Computed values

ZrSnS2Se2 in C2/m was studied in rVV10 (remark: without LO-TO splitting), where its maximum zone-center phonon frequency (no LO-TO splitting) equals 288 1/cm.
Within DFT (PBEsol), chalcopyrite BeGeN2 (remark: without LO-TO splitting) is found to have a maximum zone-center phonon frequency (no LO-TO splitting) of 762 1/cm.